Formula & Space group & Method & Result \\
\hline
LiCuO2 & P21/c & r2SCAN+U+rVV10, harmonic & average phonon frequency (r2SCAN+U) 376 1/cm; maximum phonon frequency ω_max calculated with r²SCAN+U 704 1/cm; phonon zero-point energy EZP from r2SCAN with a Hubbard U correction 70.0 meV per atom; volumetric lattice heat capacity at 298 K from harmonic phonons in vdW-corrected r2SCAN+U 3.54 MJ/(m³·K) \\
Li2TiO3 & Cmc21 & r2SCAN+U, harmonic & average phonon frequency (r2SCAN+U) 411 1/cm; phonon zero-point energy EZP from r2SCAN with a Hubbard U correction 76.4 meV per atom; maximum phonon frequency ω_max calculated with r²SCAN+U 920 1/cm; r2SCAN+U lattice heat capacity per unit volume at 298 K in the harmonic approximation 2.69 MJ/(m³·K) \\